DFT results

Ga diffusion in bulk Ru | RPBE (remark: the same calculation in r2SCAN missed its lab check) | migration barrier of the Ga_Ru–V_Ru complex 2.02 eV